DFT results

Ge(110):H (1 H per top Ge), etch step (*Ge)(*GeH)Ge(OH)2 + H2O(g) → (*Ge)Ge(OH)3 + *GeH2 (H2O breaking the Ge-Ge chain bond; once the site has reacted with 1 H2O), 1.36 nm² cell by transition-state theory on r2SCAN+rVV10 (remark: this method missed its lab check on barriers) -> log10(r/s⁻¹) for barrier crossing per vacant site from the gas at 1 Torr and 25 °C -16.7, log10(r/s⁻¹) for barrier crossing per vacant site from the gas at 1 Torr and 250 °C -8.6, log10(r/s⁻¹) for barrier crossing per vacant site from the gas at 1 Torr and 600 °C -4.2, log10 of the elementary-step rate constant in s⁻¹ from the adsorbed state at T = 25 °C -13.6, log10 of the elementary-step rate constant in s⁻¹ from the adsorbed state at T = 250 °C -2.6, log10 of the elementary-step rate constant in s⁻¹ from the adsorbed state at T = 600 °C 3.4
clean InAs(001)-β2(2×4), reaction Al(CH3)3(g) → Al(CH3)2* + CH3* (dissociative adsorption; Al(CH3)2 goes to the As atom and CH3 to the In atom) at a threefold atom at the trench's edge and the dimer atom that it bears (bare In and bare As), 2.96 nm² cell by transition-state theory on RPBE//r2SCAN+rVV10 (remark: r2SCAN+rVV10 missed its lab check on barriers) -> log10(rate/s⁻¹) per free site from the gas at 1 Torr, 400 °C -1.2, log10(rate/s⁻¹) per free site from the gas at 1 Torr, 550 °C -0.9, log10(rate/s⁻¹) per free site from the gas at 1 Torr, 700 °C -0.7
α-cristobalite SiO2(101) with 4.9 Cl per nm², etch step (*O)SiCl3 + HF(g) → *OH + SiCl3F(g) (HF breaking the last Si-O back bond; once the site has reacted with 2 HCl), 1.63 nm² cell by transition-state theory on HSE06-D3(BJ)//r2SCAN+rVV10 with a ωB97M-V cluster correction (remark: r2SCAN+rVV10 missed its lab check on barriers) -> log10(r/s⁻¹) for barrier crossing per vacant site from the gas at 1 Torr and 25 °C -8.3, log10(r/s⁻¹) for barrier crossing per vacant site from the gas at 1 Torr and 250 °C -3.8, log10(r/s⁻¹) for barrier crossing per vacant site from the gas at 1 Torr and 600 °C -1.4, log10 of the elementary-step rate constant in s⁻¹ from the adsorbed state at T = 25 °C -1.5, log10 of the elementary-step rate constant in s⁻¹ from the adsorbed state at T = 250 °C 4.5
(2×1)-reconstructed Si(100) surface with each dimer atom capped by a single Br, etch step (*Si)2(*SiBr)SiBr + HF(g) → (*Si)2SiBrF + *SiHBr (HF breaking the Si-Si dimer bond), 1.18 nm² cell by transition-state theory on HSE06-D3(BJ)//r2SCAN+rVV10 with a ωB97M-V cluster correction (remark: r2SCAN+rVV10 missed its lab check on barriers) -> log10(r/s⁻¹) for barrier crossing per vacant site from the gas at 1 Torr and 25 °C -27.9, log10(r/s⁻¹) for barrier crossing per vacant site from the gas at 1 Torr and 250 °C -14.6, log10(r/s⁻¹) for barrier crossing per vacant site from the gas at 1 Torr and 600 °C -7.5, log10 of the elementary-step rate constant in s⁻¹ from the adsorbed state at T = 25 °C -19.9
amorphous Al2O3 with 7.2×10¹⁴ F atoms/cm², ligand transfer F* + GaCl3 → Cl* + GaFCl2, which hands Cl to a top Al atom (originally bonded to 2 O and 2 F), 1.11 nm² cell by transition-state theory on RPBE//r2SCAN+rVV10 (remark: r2SCAN+rVV10 missed its lab check on barriers; a higher saddle may lie on the way; a lower path may exist; one patch of a glass that a learned potential made; the products lie above the transition state; the surface is metastable, as it has a lower form) -> log10(rate/s⁻¹) per free site, from the gas at 1 Torr and 250 °C -6.2, log10(rate/s⁻¹) per free site, from the gas at 1 Torr and 350 °C -5.2, log10 k_ads→TS (s⁻¹) at 150 °C, adsorbed state as reactant 0.7, log10 k_ads→TS (s⁻¹) at 250 °C, adsorbed state as reactant 3.0, log10 k_ads→TS (s⁻¹) at 350 °C, adsorbed state as reactant 4.6
H-terminated Si(001)-(2×1), reaction Ga(CH3)3(g) + H* → Ga(CH3)2* + CH4(g) (exchange with a surface group; the two bonds swap partners) at a surface Ge atom next to Ge, 2.36 nm² cell by transition-state theory on HSE06-D3(BJ)//r2SCAN+rVV10 (remark: not checked against measurements) -> log10(r/s⁻¹) per free site from the gas at 1 Torr and 400 °C -2.1, log10(r/s⁻¹) per free site from the gas at 1 Torr and 600 °C -1.2, log10(r/s⁻¹) per free site from the gas at 1 Torr and 800 °C -0.7, log10(r/s⁻¹) per free site from the gas at 1 Torr and 1000 °C -0.3, log10 surface reaction rate constant (s⁻¹, from the adsorbed state, 400 °C) 5.1, log10 surface reaction rate constant (s⁻¹, from the adsorbed state, 600 °C) 6.6
β-Si3N4(0001) with 6.0 F and 6.0 NH per nm², ligand transfer F* + GeCl4 → Cl* + GeFCl3, which hands Cl to a top Si atom (originally bonded to 3 N and 1 F), 1.50 nm² cell by transition-state theory on ωB97M-V//r2SCAN+rVV10 (remark: r2SCAN+rVV10 missed its lab check on barriers) -> log10(rate/s⁻¹) per free site, from the gas at 1 Torr and 150 °C -25.2, log10(rate/s⁻¹) per free site, from the gas at 1 Torr and 250 °C -20.2, log10(rate/s⁻¹) per free site, from the gas at 1 Torr and 350 °C -16.8, log10 k_ads→TS (s⁻¹) at 150 °C, adsorbed state as reactant -18.7, log10 k_ads→TS (s⁻¹) at 250 °C, adsorbed state as reactant -12.8, log10 k_ads→TS (s⁻¹) at 350 °C, adsorbed state as reactant -8.9
pristine Co(0001) surface, reaction WF6 → WF5* + F* (dissociative adsorption), 0.84 nm² cell by transition-state theory on RPBE//r2SCAN+rVV10 (remark: r2SCAN+rVV10 missed its lab check on barriers; a higher saddle may lie on the way; the saddle covers only a later part of the step) -> log10(rate/s⁻¹) per free site from the gas at 1 Torr, 100 °C -19.9, log10(rate/s⁻¹) per free site from the gas at 1 Torr, 200 °C -15.5, log10(rate/s⁻¹) per free site from the gas at 1 Torr, 300 °C -12.7, log10(rate/s⁻¹) per free site from the gas at 1 Torr, 400 °C -10.6
bare (010) surface of α-MoO3, ligand transfer O* + CH3COCl → O-CO(CH3)* + Cl*, which hands Cl to a top Mo atom (originally bonded to 6 O), 1.29 nm² cell by transition-state theory on rev-vdW-DF2//r2SCAN+rVV10 (remark: not checked against measurements; the slab may be too thin) -> log10(rate/s⁻¹) per free site, from the gas at 1 Torr and 150 °C -11.5, log10(rate/s⁻¹) per free site, from the gas at 1 Torr and 250 °C -9.1, log10(rate/s⁻¹) per free site, from the gas at 1 Torr and 350 °C -7.5, log10 k_ads→TS (s⁻¹) at 150 °C, adsorbed state as reactant -2.6, log10 k_ads→TS (s⁻¹) at 250 °C, adsorbed state as reactant 0.2, log10 k_ads→TS (s⁻¹) at 350 °C, adsorbed state as reactant 2.1
amorphous Si2N2O with 1.7 NH2, 3.4 OH and 3.4 NH per nm², etch step (*NH)2(*O)SiF + HF(g) → (*NH)(*O)SiF2 + *NH2 (HF breaking the Si-N back bond, with a neighbouring group of the surface as the proton's relay), at a site where one Si atom starts bonded to F at 1.59, O at 1.64, N at 1.69, N at 1.71 Å, 1.18 nm² cell by transition-state theory on rev-vdW-DF2//r2SCAN+rVV10 (remark: r2SCAN+rVV10 missed its lab check on barriers; its edge-sharing tetrahedra may be unusually reactive; one patch of a glass that a learned potential made; one site of one small amorphous model; the surface is metastable, as it has a lower form) -> log10(rate/s⁻¹) per free site, from the gas at 1 Torr and 250 °C -2.4, log10(rate/s⁻¹) per free site, from the gas at 1 Torr and 600 °C -0.7, log10 k_ads→TS (s⁻¹) at 25 °C, adsorbed state as reactant -10.3, log10 k_ads→TS (s⁻¹) at 250 °C, adsorbed state as reactant -0.6, log10 k_ads→TS (s⁻¹) at 600 °C, adsorbed state as reactant 4.6
hydrogen-terminated 4H-SiC(000-1) with one C-H bond per top-layer C atom, etch step (*Si)3CH + CF3(g) → (*Si)3C• + CHF3(g) (CF3• taking H), 0.98 nm² cell by transition-state theory on r2SCAN+rVV10 (remark: this method missed its lab check on barriers; on the hexagonally stacked one of this polytype's two terraces; semilocal DFT tends to lower or remove radicals' barriers) -> log10(r/s⁻¹) for barrier crossing per vacant site from the gas at 1 Torr and 25 °C 4.4, log10(r/s⁻¹) for barrier crossing per vacant site from the gas at 1 Torr and 250 °C 3.6, log10(r/s⁻¹) for barrier crossing per vacant site from the gas at 1 Torr and 600 °C 3.4
clean GaAs (111)B substrate with the (2×2) surface structure, reaction GaCl3(g) → GaCl2* + Cl* (dissociative adsorption) at two atoms of one trimer (bare As and bare As), 1.66 nm² cell by transition-state theory on RPBE//r2SCAN+rVV10 (remark: r2SCAN+rVV10 missed its lab check on barriers) -> log10(rate/s⁻¹) per free site from the gas at 1 Torr, 400 °C -7.8, log10(rate/s⁻¹) per free site from the gas at 1 Torr, 550 °C -6.0, log10(rate/s⁻¹) per free site from the gas at 1 Torr, 700 °C -4.7
(0001) facet of LaF3, ligand transfer F* + HBr → Br* + HF, which hands Br to a top La atom (originally bonded to 9 F), 1.33 nm² cell by transition-state theory on RPBE//r2SCAN+rVV10 (remark: r2SCAN+rVV10 missed its lab check on barriers; a lower path may exist) -> log10(rate/s⁻¹) per free site, from the gas at 1 Torr and 250 °C -0.4, log10(rate/s⁻¹) per free site, from the gas at 1 Torr and 350 °C 0.0
β-phase ZrF4(-111), ligand transfer F* + AlCl2(CH3) → Cl* + AlFCl(CH3), which hands Cl to a top Zr atom (originally bonded to 6 F), 1.80 nm² cell by transition-state theory on rev-vdW-DF2//r2SCAN+rVV10 (remark: r2SCAN+rVV10 missed its lab check on barriers; a higher saddle may lie on the way; the products lie above the transition state) -> log10(rate/s⁻¹) per free site, from the gas at 1 Torr and 350 °C 4.1, log10 k_ads→TS (s⁻¹) at 150 °C, adsorbed state as reactant 6.1, log10 k_ads→TS (s⁻¹) at 250 °C, adsorbed state as reactant 7.4, log10 k_ads→TS (s⁻¹) at 350 °C, adsorbed state as reactant 8.3
otherwise H-terminated InN(0001), reaction H2O(g) + C2H5* → OH* + C2H6(g) (exchange with a surface group; the molecule's H atom bonds to the surface group's C atom, and the rest of the molecule stays on the surface) at a surface In atom, H on three top atoms in four, a neighbouring In bears H, 1.30 nm² cell by transition-state theory on r2SCAN+rVV10 (remark: not checked against measurements) -> log10(rate/s⁻¹) per free site from the gas at 1 Torr, 400 °C 4.8, log10(rate/s⁻¹) per free site from the gas at 1 Torr, 550 °C 4.4, log10(rate/s⁻¹) per free site from the gas at 1 Torr, 700 °C 4.2, log10 k_ads→TS (k in s⁻¹) at 400 °C 7.0, log10 k_ads→TS (k in s⁻¹) at 550 °C 8.0, log10 k_ads→TS (k in s⁻¹) at 700 °C 8.7
hydroxylated β-Ga2O3(010), with 5.8 terminal OH and 5.8 bridging OH per nm², reaction O-GaEt2* + H2O2 → O-GaEt(OEt)* + H2O (oxidant's insertion; following O-H* + GaEt3 → O-GaEt2* + C2H6; the grafted Ga is bonded to one O and one OH of the surface), 1.37 nm² cell by transition-state theory on RPBE//r2SCAN+rVV10 (remark: not checked against measurements; a higher saddle may lie on the way; a lower path may exist; a structure isn't fully relaxed; the barrier may be largely the molecule's release from another site) -> log10(rate/s⁻¹) per free site from the gas at 1 Torr, 200 °C -7.9, log10(rate/s⁻¹) per free site from the gas at 1 Torr, 300 °C -6.3, log10(rate/s⁻¹) per free site from the gas at 1 Torr, 400 °C -5.1, log10 k_ads→TS (k in s⁻¹) at 100 °C 0.0
mono-F diamond(100)-(2×1), one F per dimer atom, etch step (*C)2CF2 + H(g) → (*C)CHF2 + *C• (H• breaking the C-C back bond; once the site has reacted with 1 F2), 1.01 nm² cell by transition-state theory on HSE06-D3(BJ)//r2SCAN+rVV10 (remark: this method missed its lab check on barriers; semilocal DFT tends to lower or remove radicals' barriers) -> log10(rate/s⁻¹) per free site, from the gas at 1 Torr and 25 °C -23.7, log10(rate/s⁻¹) per free site, from the gas at 1 Torr and 250 °C -11.5, log10(rate/s⁻¹) per free site, from the gas at 1 Torr and 600 °C -5.0
(10-10)-oriented AlN functionalized with a single NH2 at every surface Al site and a single H at every surface N site, reaction N-AlEt2* + NH2 → N-AlEt(CH2CH2)* + NH3 (hydrogen abstraction by a radical; following N-H* + AlEt3 → N-AlEt2* + C2H6; the grafted Al is bonded to one N and one NH2 of the surface), 0.93 nm² cell by transition-state theory on RPBE//r2SCAN+rVV10 (remark: not checked against measurements) -> log10(r/s⁻¹) per free site from the gas at 1 Torr and 100 °C 2.9, log10(r/s⁻¹) per free site from the gas at 1 Torr and 200 °C 3.0, log10(r/s⁻¹) per free site from the gas at 1 Torr and 300 °C 3.1, log10(r/s⁻¹) per free site from the gas at 1 Torr and 400 °C 3.2
hydroxylated wurtzite ZnO(10-10) with 3.0 singly coordinated (terminal) OH, 3.0 bridging OH and 3.0 H2O per nm², reaction O-H* + InMe3 → O-InMe2* + CH4 (first ligand exchange), 1.34 nm² cell by transition-state theory on r2SCAN+rVV10 (remark: this method missed its lab check on barriers) -> log10(rate/s⁻¹) per free site from the gas at 1 Torr, 300 °C 4.4, log10(rate/s⁻¹) per free site from the gas at 1 Torr, 400 °C 3.8
clean (110) face of SnO2 in the tetragonal rutile structure, etch step NF3(g) → 2 F (each on 1 Sn) + NF (on 1 O) (NF3 breaking its N-F bond), 1.29 nm² cell by transition-state theory on HSE06-D3(BJ)//r2SCAN+rVV10 (remark: not checked against measurements; sensitive to the slab's thickness) -> log10(r/s⁻¹) for barrier crossing per vacant site from the gas at 1 Torr and 25 °C 0.2, log10(r/s⁻¹) for barrier crossing per vacant site from the gas at 1 Torr and 250 °C 0.9, log10(r/s⁻¹) for barrier crossing per vacant site from the gas at 1 Torr and 600 °C 1.4, log10 of the elementary-step rate constant in s⁻¹ from the adsorbed state at T = 25 °C 7.1, log10 of the elementary-step rate constant in s⁻¹ from the adsorbed state at T = 250 °C 9.3, log10 of the elementary-step rate constant in s⁻¹ from the adsorbed state at T = 600 °C 10.4
clean AlSb(110), reaction Sb(CH3)3(g) → Sb(CH3)2* + CH3* (dissociative adsorption; Sb(CH3)2 goes to the Sb atom and CH3 to the Al atom) at two bonded surface atoms (bare Al and bare Sb), 1.61 nm² cell by transition-state theory on RPBE//r2SCAN+rVV10 (remark: r2SCAN+rVV10 missed its lab check on barriers; a higher saddle may lie on the way) -> log10(rate/s⁻¹) per free site from the gas at 1 Torr, 400 °C -8.6, log10(rate/s⁻¹) per free site from the gas at 1 Torr, 550 °C -6.7, log10(rate/s⁻¹) per free site from the gas at 1 Torr, 700 °C -5.4, log10 k_ads→TS (k in s⁻¹) at 400 °C 2.1, log10 k_ads→TS (k in s⁻¹) at 550 °C 4.3, log10 k_ads→TS (k in s⁻¹) at 700 °C 5.7
otherwise H-terminated GaN(0001), reaction H2O(g) + C2H5* → OH* + C2H6(g) (exchange with a surface group; the molecule's H atom bonds to the surface group's C atom, and the rest of the molecule stays on the surface) at a surface Ga atom, H on three top atoms in four, a neighbouring Ga bears H, 1.05 nm² cell by transition-state theory on ωB97M-V//r2SCAN+rVV10 (remark: not checked against measurements) -> log10(rate/s⁻¹) per free site from the gas at 1 Torr, 700 °C 3.6, log10(rate/s⁻¹) per free site from the gas at 1 Torr, 900 °C 3.5, log10(rate/s⁻¹) per free site from the gas at 1 Torr, 1100 °C 3.4, log10 k_ads→TS (k in s⁻¹) at 700 °C 7.2, log10 k_ads→TS (k in s⁻¹) at 900 °C 8.1, log10 k_ads→TS (k in s⁻¹) at 1100 °C 8.8
pristine Cu(100) surface, reaction H2O → OH* + H* (dissociative adsorption), 1.01 nm² cell by transition-state theory on RPBE//r2SCAN+rVV10 (remark: r2SCAN+rVV10 missed its lab check on barriers) -> log10(rate/s⁻¹) per free site from the gas at 1 Torr, 100 °C -10.8, log10(rate/s⁻¹) per free site from the gas at 1 Torr, 200 °C -8.0, log10(rate/s⁻¹) per free site from the gas at 1 Torr, 300 °C -6.1, log10(rate/s⁻¹) per free site from the gas at 1 Torr, 400 °C -4.8
hydroxylated monoclinic HfO2(-111), with 2.3 terminal OH and 2.3 bridging OH per nm², reaction O-H* + SiMeCl3 → O-SiMeCl2* + HCl (first ligand exchange), 1.31 nm² cell by transition-state theory on HSE06-D3(BJ)//r2SCAN+rVV10 (remark: r2SCAN+rVV10 missed its lab check on barriers; a lower path may exist) -> log10(r/s⁻¹) per free site from the gas at 1 Torr and 300 °C 2.6, log10(r/s⁻¹) per free site from the gas at 1 Torr and 400 °C 2.3, log₁₀ of the barrier-crossing rate constant (s⁻¹) starting from the initial state at 100 °C 3.8, log₁₀ of the barrier-crossing rate constant (s⁻¹) starting from the initial state at 200 °C 5.6, log₁₀ of the barrier-crossing rate constant (s⁻¹) starting from the initial state at 300 °C 6.8, log₁₀ of the barrier-crossing rate constant (s⁻¹) starting from the initial state at 400 °C 7.6